DFT results

cubic MgTaRuIr in F-43m, no. 216
functional: PBEsol
lowest Γ-point phonon frequency excluding acoustic modes (imaginary reported as negative): 155.6 1/cm

tetragonal TiAgCuAl in P4mm, no. 99
functional: PBEsol
lowest Γ-point phonon frequency excluding acoustic modes (imaginary reported as negative): 123.5 1/cm

monoclinic Hg₃Zn₂Se₂Te₃ in Cm, no. 8
functional: Stillinger-Weber (force field)
lowest Γ-point phonon frequency excluding acoustic modes (imaginary reported as negative): 42.38 1/cm

tetragonal Ta₃In in P4/mmm, no. 123
functional: PBEsol
lowest Γ-point phonon frequency excluding acoustic modes (imaginary reported as negative): 110.4 1/cm

rhombohedral Mg₂LaZn₂Sn₂ in R-3m, no. 166
functional: MACE-MPA-0 (machine-learned potential)
lowest Γ-point phonon frequency excluding acoustic modes (imaginary reported as negative): 61.30 1/cm

monoclinic Sc₄STe₅ in C2/m, no. 12
functional: PET-OMAD-S (machine-learned potential)
lowest Γ-point phonon frequency excluding acoustic modes (imaginary reported as negative): 55.34 1/cm

tetragonal TaNb₂ in I4/mmm, no. 139
functional: PBEsol
lowest Γ-point phonon frequency excluding acoustic modes (imaginary reported as negative): 149.5 1/cm

tetragonal FePt₄Pd in P4/mmm, no. 123
functional: PBEsol
lowest Γ-point phonon frequency excluding acoustic modes (imaginary reported as negative): 58.14 1/cm

LaAgSeTe in R-3m
functional: PBEsol
lowest Γ-point phonon frequency excluding acoustic modes (imaginary reported as negative): 15.54 1/cm

hexagonal TaCrAlC in P-6m2, no. 187
functional: PET-OMat-S (machine-learned potential)
lowest Γ-point phonon frequency excluding acoustic modes (imaginary reported as negative): 68.45 1/cm

Fe2Co2Pd in I4/mmm
functional: PET-OMat-S (machine-learned potential)
lowest Γ-point phonon frequency excluding acoustic modes (imaginary reported as negative): 120.8 1/cm

Sr2IrGa2 in C2/m
functional: PET-OMat-S (machine-learned potential)
lowest Γ-point phonon frequency excluding acoustic modes (imaginary reported as negative): 48.11 1/cm

tetragonal Zr₅Mo in P4/mmm, no. 123
functional: MACE-MPA-0 (machine-learned potential)
lowest Γ-point phonon frequency excluding acoustic modes (imaginary reported as negative): 55.38 1/cm

monoclinic SbAlTe₃ in P2₁/m, no. 11
functional: PBEsol
lowest Γ-point phonon frequency excluding acoustic modes (imaginary reported as negative): 20.68 1/cm

Mg2Pd4In3 in P-3m1
functional: PBEsol
lowest Γ-point phonon frequency excluding acoustic modes (imaginary reported as negative): 49.11 1/cm

monoclinic Hf₅S₈Se₂ in C2/m, no. 12
functional: PET-MAD-S 1.6+D3(BJ) (machine-learned potential)
lowest Γ-point phonon frequency excluding acoustic modes (imaginary reported as negative): 44.29 1/cm

monoclinic Sr₂Ca₃Zn₂ in C2/m, no. 12
functional: PET-MAD-S 1.6 (machine-learned potential)
lowest Γ-point phonon frequency excluding acoustic modes (imaginary reported as negative): 56.99 1/cm

tetragonal In₂BP₃ in I-4m2, no. 119
functional: MACE-MPA-0 (machine-learned potential)
lowest Γ-point phonon frequency excluding acoustic modes (imaginary reported as negative): 54.03 1/cm

tetragonal Nb₅W₄Mo in P4/mmm, no. 123
functional: PET-OMAD-S (machine-learned potential)
lowest Γ-point phonon frequency excluding acoustic modes (imaginary reported as negative): 42.52 1/cm

tetragonal CdZn₂STe₂ in I-4m2, no. 119
functional: Stillinger-Weber (force field)
lowest Γ-point phonon frequency excluding acoustic modes (imaginary reported as negative): 71.01 1/cm

tetragonal Rh₂In₂Sn in P4/mbm, no. 127
functional: MACE-MPA-0 (machine-learned potential)
lowest Γ-point phonon frequency excluding acoustic modes (imaginary reported as negative): 31.23 1/cm

Fe4Al3 in I4/mmm
functional: MEAM (force field)
lowest Γ-point phonon frequency excluding acoustic modes (imaginary reported as negative): 100.9 1/cm

monoclinic V₂Pd₅ in C2/c, no. 15
functional: MEAM (force field)
lowest Γ-point phonon frequency excluding acoustic modes (imaginary reported as negative): 89.84 1/cm

orthorhombic MgZnSe₂ in Pmc2₁, no. 26
functional: PET-MAD-S 1.6 (machine-learned potential)
lowest Γ-point phonon frequency excluding acoustic modes (imaginary reported as negative): 52.63 1/cm